When the barium zirconium oxide Ba$_3$Zr$_2$O$_7$ (I4/mmm, no. 139) is calculated with r2SCAN meta-GGA, the u$_{rms}$ of Ba along c at 298 K is 0.076 Å, the root mean square atomic displacement (Ba, ⊥ c, 298 K) is 0.090 Å, the u$_{rms}$ of Zr along c at 298 K is 0.063 Å, the root mean square atomic displacement (Zr, ⊥ c, 298 K) is 0.056 Å, the u$_{rms}$ of O along c at 298 K is 0.100 Å and the root mean square atomic displacement (O, ⊥ c, 298 K) is 0.108 Å.

We ran r2SCAN meta-GGA on Na5Al(PO4)2F2 (P-3) and found that its u$_{rms}$ of O along c at 298 K is 0.100 Å, its root mean square atomic displacement (O, ⊥ c, 298 K) is 0.105 Å, its u$_{rms}$ of F along c at 298 K is 0.089 Å and its root mean square atomic displacement (F, ⊥ c, 298 K) is 0.094 Å.

When the barium magnesium germanide Ba$_3$MgGe$_2$ (Ibam, no. 72) is calculated with r2SCAN meta-GGA, the rms displacement of Ba along the a axis at 298 K is 0.129 Å, the rms displacement of Ba along the b axis at 298 K is 0.134 Å, the u$_{rms}$ of Ba along c at 298 K is 0.135 Å, the rms displacement of Mg along the a axis at 298 K is 0.128 Å, the rms displacement of Mg along the b axis at 298 K is 0.116 Å and the u$_{rms}$ of Mg along c at 298 K is 0.131 Å.

When intermetallic MnPt$_5$ (Cmmm, no. 65) is calculated with r2SCAN meta-GGA, the rms displacement of Mn along the a axis at 298 K is 0.070 Å, the rms displacement of Mn along the b axis at 298 K is 0.073 Å, the u$_{rms}$ of Mn along c at 298 K is 0.074 Å, the rms displacement of Pt along the a axis at 298 K is 0.065 Å, the rms displacement of Pt along the b axis at 298 K is 0.064 Å and the u$_{rms}$ of Pt along c at 298 K is 0.064 Å.

We ran r2SCAN meta-GGA on CuZn2AlSe4 (I-42m) and found that its u$_{rms}$ of Se along c at 298 K is 0.095 Å and its root mean square atomic displacement (Se, ⊥ c, 298 K) is 0.094 Å.

When 6R-PbI2 (R-3m) is calculated with r²SCAN+rVV10, the u$_{rms}$ of Pb along c at 298 K is 0.206 Å, the root mean square atomic displacement (Pb, ⊥ c, 298 K) is 0.158 Å, the u$_{rms}$ of I along c at 298 K is 0.168 Å and the root mean square atomic displacement (I, ⊥ c, 298 K) is 0.182 Å.

When the silver copper indium sulfide AgCuIn$_2$S$_4$ (I$\bar{4}$2m, no. 121) is calculated with r2SCAN meta-GGA, the u$_{rms}$ of S along c at 298 K is 0.108 Å and the root mean square atomic displacement (S, ⊥ c, 298 K) is 0.113 Å.

We ran r2SCAN meta-GGA on BaSiN$_2$ (Cmce, no. 64) and found that its rms displacement of Ba along the a axis at 298 K is 0.083 Å, its rms displacement of Ba along the b axis at 298 K is 0.089 Å, its u$_{rms}$ of Ba along c at 298 K is 0.083 Å, its rms displacement of Si along the a axis at 298 K is 0.062 Å, its rms displacement of Si along the b axis at 298 K is 0.072 Å and its u$_{rms}$ of Si along c at 298 K is 0.065 Å.

When CrVO4-type InPO4 (Cmcm) is calculated with r2SCAN meta-GGA, the rms displacement of In along the a axis at 298 K is 0.082 Å, the rms displacement of In along the b axis at 298 K is 0.074 Å, the u$_{rms}$ of In along c at 298 K is 0.064 Å, the rms displacement of P along the a axis at 298 K is 0.060 Å, the rms displacement of P along the b axis at 298 K is 0.066 Å and the u$_{rms}$ of P along c at 298 K is 0.070 Å.

We ran r2SCAN meta-GGA on MgTiN2 (Pnma) and found that its rms displacement of Mg along the a axis at 298 K is 0.071 Å, its rms displacement of Mg along the b axis at 298 K is 0.060 Å, its u$_{rms}$ of Mg along c at 298 K is 0.071 Å, its rms displacement of Ti along the a axis at 298 K is 0.056 Å, its rms displacement of Ti along the b axis at 298 K is 0.070 Å and its u$_{rms}$ of Ti along c at 298 K is 0.057 Å.

We ran r2SCAN meta-GGA on the barium lutetium rhenium oxide Ba$_4$LuRe$_2$O$_{12}$ (R$\bar{3}$m, no. 166) and found that its u$_{rms}$ of Ba along c at 298 K is 0.091 Å, its root mean square atomic displacement (Ba, ⊥ c, 298 K) is 0.087 Å, its u$_{rms}$ of Lu along c at 298 K is 0.061 Å, its root mean square atomic displacement (Lu, ⊥ c, 298 K) is 0.060 Å, its u$_{rms}$ of Re along c at 298 K is 0.059 Å and its root mean square atomic displacement (Re, ⊥ c, 298 K) is 0.058 Å.

When barite (barium sulphate) is calculated with r2SCAN meta-GGA, the rms displacement of O along the a axis at 298 K is 0.130 Å, the rms displacement of O along the b axis at 298 K is 0.138 Å and the u$_{rms}$ of O along c at 298 K is 0.131 Å.

When CaLaCrTiO$_6$ (Pc, no. 7) is calculated with r²SCAN+U, the rms displacement of Cr along the a axis at 298 K is 0.053 Å, the rms displacement of Cr along the b axis at 298 K is 0.053 Å, the u$_{rms}$ of Cr along c at 298 K is 0.053 Å, the rms displacement of Ti along the a axis at 298 K is 0.058 Å, the rms displacement of Ti along the b axis at 298 K is 0.059 Å and the u$_{rms}$ of Ti along c at 298 K is 0.058 Å.

When the strontium calcium rhodium oxide Sr$_7$CaRh$_2$O$_{12}$ (R32, no. 155) is calculated with r2SCAN meta-GGA, the u$_{rms}$ of O along c at 298 K is 0.078 Å and the root mean square atomic displacement (O, ⊥ c, 298 K) is 0.086 Å.

When Cs$_2$SnAs$_2$O$_6$ (P$\bar{3}$m1, no. 164) is calculated with r2SCAN meta-GGA, the u$_{rms}$ of Cs along c at 298 K is 0.137 Å, the root mean square atomic displacement (Cs, ⊥ c, 298 K) is 0.160 Å, the u$_{rms}$ of Sn along c at 298 K is 0.126 Å, the root mean square atomic displacement (Sn, ⊥ c, 298 K) is 0.066 Å, the u$_{rms}$ of As along c at 298 K is 0.118 Å and the root mean square atomic displacement (As, ⊥ c, 298 K) is 0.077 Å.

We ran r2SCAN meta-GGA on LiNbO3-type zinc tin trioxide (R3c, no. 161) and found that its u$_{rms}$ of Zn along c at 298 K is 0.097 Å, its root mean square atomic displacement (Zn, ⊥ c, 298 K) is 0.073 Å, its u$_{rms}$ of Sn along c at 298 K is 0.059 Å, its root mean square atomic displacement (Sn, ⊥ c, 298 K) is 0.055 Å, its u$_{rms}$ of O along c at 298 K is 0.083 Å and its root mean square atomic displacement (O, ⊥ c, 298 K) is 0.072 Å.

When the manganese platinum selenide MnPtSe$_4$ (C2/m, no. 12) is calculated with r²SCAN+rVV10, the rms displacement of Mn along the a axis at 298 K is 0.113 Å, the rms displacement of Mn along the b axis at 298 K is 0.088 Å, the u$_{rms}$ of Mn along c at 298 K is 0.089 Å, the rms displacement of Pt along the a axis at 298 K is 0.100 Å, the rms displacement of Pt along the b axis at 298 K is 0.069 Å and the u$_{rms}$ of Pt along c at 298 K is 0.076 Å.

When rhodium monosilicide (P2$_1$/c, no. 14) is calculated with r2SCAN meta-GGA, the rms displacement of Rh along the a axis at 298 K is 0.059 Å, the rms displacement of Rh along the b axis at 298 K is 0.057 Å, the u$_{rms}$ of Rh along c at 298 K is 0.062 Å, the rms displacement of Si along the a axis at 298 K is 0.066 Å, the rms displacement of Si along the b axis at 298 K is 0.063 Å and the u$_{rms}$ of Si along c at 298 K is 0.073 Å.

We ran r²SCAN+U on CrNb$_3$(PO$_4$)$_6$ (R3, no. 146) and found that its u$_{rms}$ of Cr along c at 298 K is 0.072 Å, its root mean square atomic displacement (Cr, ⊥ c, 298 K) is 0.067 Å, its u$_{rms}$ of Nb along c at 298 K is 0.066 Å, its root mean square atomic displacement (Nb, ⊥ c, 298 K) is 0.062 Å, its u$_{rms}$ of P along c at 298 K is 0.076 Å and its root mean square atomic displacement (P, ⊥ c, 298 K) is 0.069 Å.

We ran r2SCAN meta-GGA on dizinc titanate (P4$_3$22, no. 95) and found that its u$_{rms}$ of Zn along c at 298 K is 0.082 Å, its root mean square atomic displacement (Zn, ⊥ c, 298 K) is 0.082 Å, its u$_{rms}$ of Ti along c at 298 K is 0.077 Å, its root mean square atomic displacement (Ti, ⊥ c, 298 K) is 0.076 Å, its u$_{rms}$ of O along c at 298 K is 0.076 Å and its root mean square atomic displacement (O, ⊥ c, 298 K) is 0.076 Å.

When magnesium telluride (R$\bar{3}$m, no. 166) is calculated with r²SCAN+rVV10, the u$_{rms}$ of Mg along c at 298 K is 0.155 Å, the root mean square atomic displacement (Mg, ⊥ c, 298 K) is 0.139 Å, the u$_{rms}$ of Te along c at 298 K is 0.140 Å and the root mean square atomic displacement (Te, ⊥ c, 298 K) is 0.134 Å.

When ZnGaON (Pca2$_1$, no. 29) is calculated with r2SCAN meta-GGA, the rms displacement of Zn along the a axis at 298 K is 0.078 Å, the rms displacement of Zn along the b axis at 298 K is 0.072 Å, the u$_{rms}$ of Zn along c at 298 K is 0.082 Å, the rms displacement of Ga along the a axis at 298 K is 0.062 Å, the rms displacement of Ga along the b axis at 298 K is 0.065 Å and the u$_{rms}$ of Ga along c at 298 K is 0.063 Å.

We ran r²SCAN+rVV10 on Bi$_3$SbTe$_6$ (R$\bar{3}$m, no. 166) and found that its u$_{rms}$ of Bi along c at 298 K is 0.139 Å, its root mean square atomic displacement (Bi, ⊥ c, 298 K) is 0.120 Å, its u$_{rms}$ of Sb along c at 298 K is 0.146 Å, its root mean square atomic displacement (Sb, ⊥ c, 298 K) is 0.121 Å, its u$_{rms}$ of Te along c at 298 K is 0.118 Å and its root mean square atomic displacement (Te, ⊥ c, 298 K) is 0.115 Å.

When LaHICl (P6$_3$mc, no. 186) is calculated with r²SCAN+rVV10, the u$_{rms}$ of La along c at 298 K is 0.130 Å, the root mean square atomic displacement (La, ⊥ c, 298 K) is 0.083 Å, the u$_{rms}$ of H along c at 298 K is 0.193 Å, the root mean square atomic displacement (H, ⊥ c, 298 K) is 0.146 Å, the u$_{rms}$ of I along c at 298 K is 0.123 Å and the root mean square atomic displacement (I, ⊥ c, 298 K) is 0.115 Å.